Computed values

Q: What does r²SCAN with a full core hole give for an O atom (neighbours Zn at 1.89 Å (which has 4 O), In at 2.06 Å (6 O), In at 2.11 Å (6 O)) in low-density non-crystalline InGaZnO₄ (mass density 5.53 g/cm³) (non-defective cell, melt-quench realization 8, spectrum broadened by 1 eV, photon energies calibrated using the experimental ZnO peak) (remark: not checked against measurements; a learned potential made the glass)?
A: The peak cross-section of the O K-edge absorption (1st of 2 peaks) is 1.06 Mb and the peak cross-section of the O K-edge absorption (2nd of 2 peaks) is 0.81 Mb.